- alpha-alumina, hydrogen–carbon complex (H_i–C_Al), charge -1, spin 1/2, about C1 symmetry, nucleus: O with 3 Al at 1.75 to 1.83 Å, 2.31 Å from the atom with the most spin: DD-PBE0 on HSE06 geometries (remark: this charge is never the stable one) ¹⁷O isotropic hyperfine coupling constant -42.4 MHz, oxygen-17 anisotropic hyperfine constant b, defined by A∥ = a + 2b -10.1 MHz, C_Q(¹⁷O) 3.64 MHz, Voronoi spin population of the atom 0.058 electrons
- quartz (silica) (P3_221), sodium interstitial, charge 0, spin 1/2, about C1 symmetry, nucleus: O with 2 Si at 1.59 to 1.69 Å, 1.69 Å from the atom with the most spin: r²SCAN on HSE06 geometries (remark: this charge is never the stable one; in a test radical the isotropic part was over 25% off the all-electron value) ¹⁷O isotropic hyperfine coupling constant -137 MHz, oxygen-17 anisotropic hyperfine constant b, defined by A∥ = a + 2b -16.7 MHz
- monoclinic HfO2 (P21/c), Ta on Hf's site, charge -1, spin 1, about C1 symmetry, nucleus: O with 3 Hf at 2.12 to 2.24 Å and 1 Ta at 2.21 Å, 2.21 Å from the atom with the most spin: hybrid DFT (HSE06) ¹⁷O isotropic hyperfine coupling constant 0.95 MHz, oxygen-17 anisotropic hyperfine constant b, defined by A∥ = a + 2b -2.65 MHz, C_Q(¹⁷O) -0.98 MHz, EFG asymmetry parameter η 0.56, Voronoi spin population of the atom 0.072 electrons, N_p↑ − N_p↓ in the atom's PAW sphere 0.010 electrons